1. BaHg2Br6 (C2/c): r2SCAN+rVV10 field gradient Vzz (Ba) -4.01 ×10²¹ V/m², field gradient's asymmetry (Ba) 0.47, quadrupole coupling size (Ba) 22.9 MHz, highest NQR line (Ba) 11.9 MHz
2. Sc(HPO4)(H2PO4)·H2O (P21/c): r2SCAN meta-GGA electron mass (at 5° from a) 6.0 m_e, electron mass (along b) 14 m_e, electron mass (at 5° from the normal to the ab plane) 21 m_e